Calculated properties

Within HSE06 hybrid DFT, BaBiO2(NO3) [Cm] is found to have a computed energy gap of 3.37 eV. Within GW (G₀W₀@r2SCAN), HgIn4P4S [R3m] is found to have a computed energy gap of 1.18 eV. Ni(NH2SO3)2·4H2O [P-1] was studied in HSE06 hybrid DFT, where its computed energy gap equals 5.90 eV. K3Ac2PuSe6 [C2/m] was studied in r2SCAN+rVV10, where its computed energy gap equals 1.00 eV. Within HSE06 hybrid DFT, C9H11Cl3N6Pt [P21/m] is found to have a computed energy gap of 3.64 eV. TlYHgS3 [Cmcm] was studied in HSE06 hybrid DFT, where its computed energy gap equals 2.19 eV. Within r2SCAN meta-GGA, MgZr4Zn5 [P4/mmm] is found to have a computed energy gap of 0.00 eV. Within HSE06 hybrid DFT, K2Zr(BO3)2 [R-3m] is found to have a computed energy gap of 5.30 eV. PdV2S6 [C2/m] was studied in HSE06 hybrid DFT, where its computed energy gap equals 0.00 eV. RbHgICl2 [Pmmn] was studied in HSE06 hybrid DFT, where its computed energy gap equals 3.33 eV. Y2MgSe4 [Pnma] was studied in HSE06 hybrid DFT, where its computed energy gap equals 2.92 eV. CsNa2Sb [Pmmn] was studied in HSE06 hybrid DFT, where its computed energy gap equals 1.01 eV. CsGeB3O7 [Pna2_1] was studied in HSE06 hybrid DFT, where its computed energy gap equals 6.72 eV. Measurements on it find a band gap of 5.76 eV. Within GW (G₀W₀@r2SCAN), NbOI3 [C2] is found to have a computed energy gap of 1.98 eV. Within r2SCAN+U, CdFeNpO6 [P4_2nm] is found to have a computed energy gap of 0.89 eV. Within HSE06 hybrid DFT, RbRhTeO6 [P312] is found to have a computed energy gap of 1.73 eV. Within HSE06 hybrid DFT, K6OBr2Cl2 [C2/m] is found to have a computed energy gap of 2.81 eV. Within HSE06 hybrid DFT, Cu2FeZr3S8 [R-3m] is found to have a computed energy gap of 0.82 eV. LiSrCuF6 [P312] was studied in HSE06 hybrid DFT, where its computed energy gap equals 4.14 eV. vacancy-ordered double perovskite (NH4)2TeBr6 was studied in HSE06 hybrid DFT, where its computed energy gap equals 2.33 eV. Within HSE06 hybrid DFT, AgMn3Cl8 [C2/m] is found to have a computed energy gap of 0.61 eV. Cs3HoEr2Te6 [C2/m] was studied in HSE06 hybrid DFT (remark: 4f levels left out), where its computed energy gap equals 1.90 eV. quadruple perovskite NaCu3Ru4O12 was studied in HSE06 hybrid DFT, where its computed energy gap equals 0.00 eV. Nb2GaSb3 [P-4m2] was studied in r2SCAN meta-GGA, where its computed energy gap equals 0.00 eV. Within r2SCAN+U, Ba2CoNpO6 [Fm-3m] is found to have a computed energy gap of 2.21 eV. NaLaCu2P2 [P-3m1] was studied in HSE06 hybrid DFT, where its computed energy gap equals 0.00 eV. Within HSE06 hybrid DFT, C18H16N2S3 [C2/c] is found to have a computed energy gap of 4.32 eV. Within r2SCAN meta-GGA, Sr8RhSi2O14 [C2] is found to have a computed energy gap of 0.58 eV. Within HSE06 hybrid DFT, K4Ce3ThSe8 [R-3m] is found to have a computed energy gap of 0.00 eV. Within HSE06 hybrid DFT, Sr3SnTe4 [P4/mmm] is found to have a computed energy gap of 1.18 eV. ordered Ga0.75Al0.25P [I-42m] was studied in GW (G₀W₀@r2SCAN), where its computed energy gap equals 2.46 eV. Within HSE06 hybrid DFT, Pd2PtAu6 [C2/m] is found to have a computed energy gap of 0.00 eV.